Relaxed structures from a DFT study of W on Si's site at the Si core of the 90° Shockley partial in SiC (F-43m)

They can include metastable forms and reference structures, such as a clean host or a free molecule. Learned potentials proposed many of the starting structures, and made any amorphous part.

The defect in the dipole's cell (C288Si287W, charge -2, net moment 2 μB), relaxed in r2SCAN:
576
Lattice="15.0888 -15.1411 0.0158 16.9147 15.1411 -0.0209 0 0 12.3218" pbc="T T T"
C 12.051 -10.419 0.011
Si 13.832 -9.777 0.01
C 8.444 -7.881 0.018
C 13.822 -7.886 0.007
Si 15.605 -7.25 0.006
C 15.647 -5.364 0.006
C 20.926 -5.379 0.005
Si 22.697 -4.785 0.022
Si 6.613 -4.659 0.015
Si 12.103 -4.719 0.004
Si 17.431 -4.728 0.003
C 22.753 -2.9 0.023
C 27.842 -2.92 0.007
C 6.428 -2.767 0.009
C 12.231 -2.831 0.003
C 17.544 -2.842 0.001
Si 2.863 -2.191 0.011
Si 14.054 -2.201 0.003
C 2.6 -0.301 0.03
C 14.307 -0.315 0.003
Si 0.799 0.323 0.003
Si 5.977 0.415 0.009
C 16.285 2.214 -0.003
C 27.262 2.156 0.005
Si 18.083 2.844 -0.006
Si 29.038 2.829 -0.006
Si 12.822 2.882 -0.002
C 18.157 4.738 0
C 23.549 4.685 0.029
C 12.865 4.754 0.004
Si 25.349 5.335 0.006
Si 14.63 5.37 0.002
Si 19.952 5.359 0.004
C 9.338 7.237 -0.004
C 14.635 7.251 0.005
C 19.969 7.259 0.003
Si 11.103 7.846 0.019
Si 16.401 7.885 0
Si 21.759 7.897 0.008
C 11.08 9.71 0.047
C 16.361 9.774 -0.004
C 21.734 9.799 -0.003
Si 12.825 10.351 0.005
Si 18.126 10.41 -0.007
C 18.02 12.3 -0.015
Si 14.466 12.906 -0.018
Si 10.907 0.452 0.123
Si 23.539 2.76 0.065
Si 24.52 -2.324 0.171
C 25.055 -0.5 0.606
Si 8.79 0.464 1.141
C 26.588 -0.496 1.316
C 13.046 -12.937 1.547
C 14.734 -10.407 1.549
C 20.021 -10.354 1.534
Si 16.5 -9.767 1.548
C 16.488 -7.883 1.546
C 21.773 -7.881 1.537
Si 23.544 -7.296 1.549
Si 18.257 -7.244 1.543
C 18.291 -5.365 1.543
Si 9.396 -4.697 1.529
Si 14.776 -4.727 1.547
Si 20.064 -4.748 1.545
C 20.151 -2.866 1.539
Si 11.396 -2.167 1.549
Si 16.703 -2.201 1.541
C 22.173 -0.38 1.49
C 16.945 -0.315 1.526
Si 18.763 0.315 1.497
Si 30.166 0.311 1.511
C 3.245 2.237 1.534
C 13.652 2.218 1.54
C 18.965 2.204 1.528
C 8.447 2.305 1.464
Si 15.43 2.848 1.539
Si 20.793 2.808 1.533
Si 4.965 2.922 1.519
Si 10.198 2.929 1.521
C 15.498 4.737 1.542
C 20.848 4.714 1.543
C 26.242 4.665 1.54
C 10.219 4.784 1.535
Si 6.693 5.403 1.506
Si 11.989 5.371 1.542
Si 17.277 5.367 1.54
C 17.292 7.261 1.541
C 22.668 7.256 1.549
Si 13.747 7.867 1.546
Si 19.073 7.894 1.54
C 13.712 9.746 1.548
C 19.039 9.79 1.536
Si 15.461 10.392 1.536
Si 20.821 10.438 1.535
C 15.365 12.279 1.524
Si 17.102 12.93 1.524
C 16.878 14.822 1.519
Si 14.806 -12.294 1.55
Si 11.129 -9.806 1.553
C 11.132 -7.896 1.551
Si 12.929 -7.255 1.55
Si 7.546 -7.225 1.559
C 12.973 -5.358 1.551
C 23.541 -5.447 1.558
C 7.558 -5.292 1.55
Si 25.289 -4.841 1.624
C 3.799 -2.806 1.565
C 9.55 -2.811 1.556
C 14.895 -2.839 1.551
Si 21.922 -2.269 1.553
Si 26.962 -2.332 1.554
Si 5.58 -2.123 1.568
C 11.765 -0.302 1.59
C 5.3 -0.236 1.614
Si 13.51 0.326 1.559
Si 3.46 0.352 1.567
Si 26.263 2.73 1.553
Si 22.654 5.334 1.567
C 11.988 7.237 1.555
C 25.262 -2.997 1.714
C 24.381 2.109 1.656
Si 23.917 0.234 1.868
C 9.094 -0.287 2.891
Si 8.633 -2.121 3.039
C 29.272 -0.338 3.011
Si 21.339 0.272 3.018
Si 27.396 0.264 2.963
Si 7.578 2.942 3.009
C 7.577 4.799 3.039
C 15.706 -12.925 3.09
Si 17.455 -12.281 3.093
C 12.048 -10.427 3.09
C 17.389 -10.398 3.088
Si 13.83 -9.782 3.088
Si 19.143 -9.751 3.083
C 8.443 -7.885 3.097
C 13.823 -7.891 3.088
C 19.127 -7.882 3.083
Si 15.605 -7.253 3.086
Si 20.892 -7.271 3.079
Si 10.243 -7.244 3.094
C 15.648 -5.367 3.085
C 20.902 -5.414 3.084
C 10.274 -5.334 3.092
Si 22.667 -4.845 3.091
Si 12.094 -4.711 3.094
Si 17.431 -4.729 3.083
Si 6.658 -4.632 3.091
C 22.676 -3.019 3.088
C 27.845 -2.906 3.102
C 12.209 -2.814 3.116
C 17.543 -2.846 3.08
C 6.648 -2.664 3.084
Si 2.854 -2.195 3.093
Si 14.05 -2.195 3.099
Si 19.326 -2.219 3.077
C 2.607 -0.303 3.09
C 14.309 -0.312 3.111
C 19.55 -0.331 3.056
Si 0.812 0.324 3.072
Si 10.871 0.343 3.085
Si 16.11 0.321 3.085
C 11.017 2.234 3.058
C 16.29 2.213 3.077
C 21.659 2.16 3.096
C 27.238 2.162 3.065
C 5.815 2.36 3.065
Si 12.793 2.848 3.075
Si 18.089 2.843 3.072
Si 29.026 2.818 3.061
C 12.848 4.732 3.082
C 18.162 4.738 3.078
C 23.546 4.684 3.129
Si 25.349 5.331 3.086
Si 9.342 5.392 3.07
Si 14.621 5.359 3.081
Si 19.958 5.361 3.082
C 9.337 7.248 3.081
C 14.629 7.243 3.085
C 19.978 7.268 3.08
Si 11.106 7.841 3.101
Si 16.397 7.88 3.08
Si 21.773 7.91 3.084
C 11.089 9.695 3.129
C 16.358 9.77 3.077
C 21.764 9.834 3.075
Si 12.824 10.354 3.094
Si 18.123 10.407 3.074
C 18.014 12.297 3.068
Si 14.46 12.915 3.056
Si 6.004 0.508 3.208
Si 23.528 2.761 3.185
Si 24.355 -2.348 3.267
C 23.847 -0.515 3.73
Si 8.104 0.504 4.243
C 22.307 -0.5 4.403
C 26.731 -0.383 4.548
C 8.435 2.317 4.546
C 13.032 -12.941 4.623
Si 14.801 -12.3 4.628
C 14.73 -10.411 4.629
C 20.024 -10.359 4.629
Si 11.148 -9.785 4.633
Si 16.498 -9.77 4.627
C 11.144 -7.886 4.63
C 16.486 -7.887 4.626
C 21.775 -7.88 4.62
Si 12.937 -7.252 4.628
Si 23.545 -7.286 4.636
Si 7.546 -7.228 4.637
Si 18.254 -7.248 4.623
C 12.981 -5.36 4.627
C 18.287 -5.372 4.624
C 23.543 -5.431 4.644
C 7.553 -5.298 4.634
Si 20.058 -4.761 4.622
Si 9.375 -4.672 4.628
Si 14.781 -4.73 4.627
C 20.139 -2.89 4.62
C 3.806 -2.826 4.623
C 14.905 -2.845 4.629
C 9.416 -2.742 4.638
Si 21.905 -2.326 4.611
Si 26.956 -2.275 4.632
Si 16.708 -2.202 4.622
Si 5.58 -2.142 4.625
C 16.947 -0.317 4.621
Si 3.412 0.338 4.644
Si 13.445 0.336 4.643
Si 18.744 0.318 4.603
Si 30.145 0.308 4.571
C 3.248 2.233 4.621
C 13.64 2.22 4.62
C 18.953 2.209 4.616
Si 15.427 2.844 4.616
Si 20.775 2.824 4.62
Si 26.333 2.808 4.638
Si 4.974 2.914 4.618
Si 10.195 2.893 4.596
C 15.496 4.735 4.62
C 20.842 4.725 4.627
C 26.277 4.71 4.623
C 10.214 4.762 4.607
Si 22.647 5.345 4.649
Si 6.696 5.399 4.591
Si 11.985 5.363 4.625
Si 17.278 5.365 4.618
C 11.986 7.232 4.638
C 17.291 7.258 4.62
C 22.666 7.263 4.63
Si 13.748 7.862 4.626
Si 19.072 7.888 4.62
C 13.714 9.739 4.627
C 19.037 9.784 4.614
Si 15.46 10.394 4.616
Si 20.818 10.426 4.613
C 15.363 12.284 4.603
Si 17.103 12.931 4.603
C 16.878 14.824 4.584
Si 25.298 -4.83 4.683
C 25.276 -2.977 4.74
Si 11.316 -2.159 4.656
C 5.158 -0.278 4.677
C 11.581 -0.272 4.691
C 24.553 2.142 4.741
Si 24.984 0.26 4.954
C 7.821 -0.283 5.961
Si 21.512 0.263 6.049
Si 8.33 -2.139 6.098
C 19.641 -0.335 6.101
C 29.353 -0.342 6.126
Si 27.561 0.263 6.081
C 21.69 2.162 6.138
C 5.868 2.26 6.143
Si 7.587 2.93 6.099
C 7.576 4.788 6.126
Si 9.344 5.382 6.146
C 18.027 12.3 6.146
Si 14.464 12.905 6.143
C 15.702 -12.926 6.169
Si 17.452 -12.281 6.17
C 12.052 -10.422 6.172
C 17.389 -10.395 6.167
Si 13.833 -9.779 6.171
Si 19.142 -9.737 6.161
C 8.443 -7.88 6.179
C 13.825 -7.889 6.168
C 19.133 -7.865 6.162
Si 15.607 -7.252 6.167
Si 20.903 -7.251 6.16
Si 10.244 -7.243 6.167
C 15.65 -5.367 6.166
C 20.926 -5.379 6.166
C 10.279 -5.334 6.156
Si 22.697 -4.786 6.182
Si 6.606 -4.691 6.173
Si 12.1 -4.719 6.165
Si 17.433 -4.728 6.164
C 22.753 -2.9 6.184
C 27.841 -2.92 6.168
C 6.527 -2.799 6.169
C 12.211 -2.83 6.163
C 17.549 -2.842 6.161
Si 2.874 -2.193 6.171
Si 14.047 -2.202 6.164
Si 19.34 -2.216 6.152
C 2.606 -0.306 6.189
C 14.301 -0.315 6.163
Si 0.803 0.322 6.163
Si 16.099 0.324 6.151
Si 6.046 0.363 6.173
C 16.283 2.213 6.158
C 27.262 2.156 6.166
C 11.071 2.338 6.153
Si 18.082 2.844 6.155
Si 23.539 2.76 6.226
Si 29.038 2.828 6.155
Si 12.827 2.891 6.16
C 18.157 4.737 6.161
C 23.549 4.686 6.19
C 12.867 4.76 6.165
Si 25.35 5.335 6.167
Si 14.631 5.373 6.163
Si 19.952 5.358 6.165
C 9.338 7.238 6.157
C 14.636 7.253 6.166
C 19.969 7.258 6.163
Si 11.103 7.847 6.179
Si 16.402 7.886 6.16
Si 21.759 7.892 6.168
C 11.08 9.711 6.208
C 16.362 9.775 6.157
C 21.733 9.795 6.158
Si 12.825 10.351 6.166
Si 18.128 10.41 6.154
Si 24.52 -2.325 6.331
Si 10.917 0.488 6.298
C 25.055 -0.5 6.767
Si 8.817 0.499 7.328
C 26.588 -0.496 7.477
C 9.421 -2.736 7.605
C 8.446 2.316 7.625
C 13.046 -12.938 7.707
Si 14.807 -12.294 7.71
C 14.734 -10.407 7.709
C 20.025 -10.361 7.688
Si 11.13 -9.806 7.712
Si 16.501 -9.767 7.707
C 11.134 -7.896 7.707
C 16.489 -7.884 7.706
C 21.773 -7.88 7.697
Si 12.932 -7.256 7.708
Si 23.544 -7.295 7.71
Si 7.547 -7.226 7.723
Si 18.258 -7.244 7.703
C 12.976 -5.36 7.707
C 18.293 -5.366 7.704
C 23.541 -5.447 7.719
C 7.553 -5.293 7.712
Si 9.376 -4.666 7.673
Si 14.779 -4.729 7.705
Si 20.065 -4.748 7.706
C 20.153 -2.866 7.7
C 3.822 -2.808 7.717
C 14.901 -2.841 7.703
Si 21.923 -2.269 7.714
Si 26.962 -2.332 7.715
Si 11.359 -2.155 7.686
Si 16.706 -2.202 7.698
Si 5.613 -2.14 7.733
C 22.173 -0.379 7.651
C 16.946 -0.316 7.684
Si 3.47 0.346 7.72
Si 13.51 0.324 7.721
Si 18.764 0.315 7.657
Si 30.166 0.31 7.67
C 3.252 2.233 7.691
C 13.652 2.218 7.702
C 18.965 2.204 7.689
Si 26.263 2.73 7.713
Si 15.431 2.848 7.701
Si 20.794 2.809 7.694
Si 4.975 2.911 7.673
Si 10.201 2.939 7.686
C 15.498 4.737 7.703
C 20.849 4.715 7.704
C 26.242 4.666 7.701
C 10.219 4.791 7.698
Si 22.654 5.334 7.729
Si 6.693 5.404 7.665
Si 11.991 5.375 7.705
Si 17.278 5.368 7.702
C 11.988 7.24 7.717
C 17.292 7.261 7.702
C 22.668 7.257 7.711
Si 13.748 7.868 7.708
Si 19.074 7.893 7.702
C 13.712 9.747 7.709
C 19.041 9.791 7.697
Si 15.461 10.393 7.697
Si 20.824 10.435 7.698
C 15.364 12.279 7.683
Si 17.102 12.93 7.682
C 16.876 14.821 7.676
Si 25.289 -4.841 7.786
C 5.322 -0.252 7.766
C 11.764 -0.3 7.75
C 24.381 2.109 7.817
C 25.261 -2.997 7.875
Si 23.917 0.234 8.029
C 9.094 -0.273 9.066
Si 27.396 0.264 9.124
C 15.705 -12.925 9.248
Si 17.454 -12.28 9.249
C 12.048 -10.427 9.25
C 17.389 -10.398 9.245
Si 13.83 -9.782 9.248
Si 19.143 -9.751 9.238
C 13.823 -7.891 9.247
C 19.127 -7.881 9.241
Si 15.605 -7.253 9.246
Si 20.892 -7.27 9.24
Si 10.242 -7.24 9.241
C 15.649 -5.367 9.245
C 20.902 -5.414 9.245
C 10.272 -5.324 9.223
Si 12.095 -4.709 9.245
Si 17.431 -4.729 9.243
C 12.212 -2.813 9.239
C 17.543 -2.846 9.24
Si 2.854 -2.194 9.245
Si 14.054 -2.194 9.242
Si 19.326 -2.219 9.238
Si 8.625 -2.104 9.176
C 2.604 -0.303 9.239
C 19.55 -0.331 9.216
C 29.272 -0.338 9.171
Si 0.81 0.325 9.227
Si 16.114 0.321 9.245
Si 21.339 0.273 9.179
C 11.017 2.235 9.221
C 16.292 2.213 9.238
C 27.238 2.162 9.226
C 5.81 2.366 9.226
Si 12.794 2.849 9.238
Si 18.09 2.843 9.234
Si 29.027 2.818 9.221
Si 7.571 2.952 9.17
C 12.849 4.733 9.244
C 18.163 4.739 9.239
C 7.575 4.806 9.2
Si 25.35 5.332 9.249
Si 9.341 5.395 9.234
Si 14.622 5.36 9.243
Si 19.959 5.362 9.244
C 9.337 7.25 9.243
C 14.63 7.243 9.246
C 19.979 7.269 9.242
Si 16.397 7.881 9.242
Si 21.774 7.911 9.248
C 16.358 9.77 9.237
C 21.764 9.836 9.239
Si 18.123 10.408 9.235
C 18.015 12.297 9.222
Si 14.46 12.915 9.216
C 8.443 -7.883 9.259
Si 22.667 -4.845 9.253
Si 6.658 -4.629 9.261
C 22.676 -3.019 9.25
C 27.845 -2.906 9.263
C 6.648 -2.66 9.264
C 14.316 -0.312 9.268
Si 10.878 0.344 9.254
C 21.66 2.161 9.257
Si 23.528 2.762 9.347
C 23.546 4.685 9.29
Si 11.107 7.842 9.263
C 11.089 9.696 9.29
Si 12.825 10.354 9.255
Si 24.355 -2.348 9.428
Si 5.992 0.513 9.364
C 23.847 -0.515 9.891
Si 8.075 0.524 10.398
C 22.307 -0.5 10.564
C 9.538 -2.785 10.7
C 26.731 -0.383 10.709
Si 30.146 0.308 10.731
C 8.428 2.332 10.701
C 16.879 14.825 10.743
C 13.031 -12.941 10.783
Si 14.801 -12.299 10.788
C 14.73 -10.41 10.789
C 20.02 -10.35 10.787
Si 11.147 -9.783 10.79
Si 16.498 -9.769 10.787
C 11.142 -7.883 10.783
C 16.486 -7.886 10.787
C 21.775 -7.878 10.781
Si 23.545 -7.285 10.798
Si 7.545 -7.225 10.801
Si 12.935 -7.249 10.786
Si 18.254 -7.248 10.783
C 12.978 -5.358 10.782
C 18.286 -5.372 10.785
C 23.543 -5.43 10.805
C 7.558 -5.292 10.796
Si 20.058 -4.761 10.783
Si 25.298 -4.829 10.845
Si 9.391 -4.692 10.782
Si 14.779 -4.728 10.785
C 20.137 -2.889 10.781
C 3.783 -2.823 10.775
C 14.902 -2.843 10.783
Si 21.905 -2.326 10.772
Si 26.956 -2.274 10.793
Si 11.37 -2.164 10.794
Si 16.706 -2.201 10.78
Si 5.546 -2.119 10.793
C 5.127 -0.257 10.825
C 11.608 -0.277 10.842
C 16.949 -0.316 10.782
Si 3.392 0.346 10.797
Si 13.456 0.337 10.802
Si 18.744 0.318 10.764
C 3.237 2.239 10.779
C 13.645 2.22 10.78
C 18.953 2.209 10.778
Si 15.429 2.845 10.778
Si 20.775 2.824 10.782
Si 26.333 2.808 10.799
Si 4.961 2.928 10.776
Si 10.192 2.892 10.759
C 15.497 4.736 10.781
C 20.842 4.725 10.788
C 26.277 4.71 10.784
C 10.214 4.762 10.77
Si 22.647 5.346 10.811
Si 6.694 5.402 10.754
Si 11.984 5.362 10.787
Si 17.278 5.366 10.78
C 11.986 7.231 10.799
C 17.291 7.258 10.781
C 22.666 7.264 10.793
Si 13.747 7.862 10.787
Si 19.072 7.889 10.782
C 13.714 9.739 10.788
C 19.036 9.784 10.775
Si 15.46 10.394 10.776
Si 20.816 10.43 10.776
C 15.364 12.285 10.762
Si 17.103 12.932 10.761
C 25.276 -2.977 10.901
C 24.553 2.142 10.902
Si 24.985 0.26 11.115
C 7.7 -0.172 12.11
Si 21.511 0.263 12.21
Si 27.562 0.263 12.242
C 15.699 -12.925 12.331
Si 17.447 -12.278 12.332
C 17.388 -10.393 12.329
Si 19.141 -9.734 12.323
C 19.132 -7.863 12.324
Si 20.902 -7.251 12.322
Si 10.247 -7.249 12.327
C 10.289 -5.349 12.316
Si 19.337 -2.216 12.313
W 8.438 -2.127 12.28
C 19.64 -0.335 12.263
C 29.355 -0.341 12.287
Si 16.101 0.325 12.312
C 21.69 2.162 12.299
C 5.839 2.296 12.305
C 11.065 2.317 12.311
Si 7.578 2.926 12.263
C 7.574 4.788 12.289
Si 9.342 5.38 12.308
